Simulation summary

Task: estimate the r2SCAN meta-GGA result for NiAuGa in Cmcm.
Answer: ρλ along the worst axis 15.4 ×10⁻¹⁶ Ω m²

Task: estimate the r2SCAN meta-GGA result for the Sr-Pd-Zn compound Sr₄PdZn in C2/c.
Answer: Sr 4d partial density of states at the Fermi level per eV per Sr atom 0.73, Pd 4d partial density of states at the Fermi level per eV per Pd atom 0.079 and Zn 3d partial density of states at the Fermi level per eV per Zn atom 0.005